Simulation summary

Eu3Dy2Si3 (space group Cmm2) / r2SCAN (remark: 4f moments left out; the magnetic order is undecided) / largest atomic moment: 6.87 μB / magnetisation: 1.22 T / size of the spin polarisation at Fermi level: 59 % / lead of parallel spins over the best other order: 0.0 meV per magnetic atom
BiMoO4 (space group Pna21) / r2SCAN+U / largest atomic moment: 0.50 μB / magnetisation: 0.00 T / lead of parallel spins over the best other order: -1 meV per magnetic atom